Formula & Symmetry & Method & Small-sphere absorption in water over the 400–700 nm range [μm²/μm³] & Small-sphere absorption in water over the 700–1350 nm range [μm²/μm³] \\
\hline
CaRh5As2 & Immm & r²SCAN & 16 & 4.6 \\
LaPdPt & Imma & r²SCAN & 13 & 4.7 \\
KNb4O6 & P4/mmm & r²SCAN & 18 & 7.3 \\
Cu4ZnSi & Cmcm & r²SCAN & 21 & 2.4 \\
CaMg2Au4 & I4/mmm & r²SCAN & 18 & 4.8 \\
Sr2IrPd3Sn4 & P-4m2 & r²SCAN & 33 & 4.6 \\
Ca3Ir4Al7 & C2/m & r²SCAN & 18 & 5.0 \\
CaZn3Ga2 & C2/m & r²SCAN & 12 & 4.4 \\
Au2AsP2 & C2/m & r²SCAN & 9.3 & 1.9 \\
La4As3 & I-43d & r²SCAN+rVV10 & 14 & 10 \\
Au2GaAl3 & P-4m2 & r²SCAN & 21 & 3.2 \\
YCu2Ge2 & I4/mmm & r²SCAN & 16 & 5.7 \\
Li3Hg & Fm-3m & r²SCAN & 51 & 1.6 \\
Ni4PdIn & F-43m & r²SCAN & 19 & 4.6 \\
Sr2PdPt2 & C2/c & r²SCAN & 19 & 6.9 \\
Sc6SbS4 & Cmcm & r²SCAN & 35 & 6.4 \\